Computed values

Within HSE06, the (001) surface of FeAs4 (C2/m) (9.3 Å film) is found to have an electronic DOS in a window of about ±0.2 eV centered on the Fermi energy of 0.333 states/eV per atom.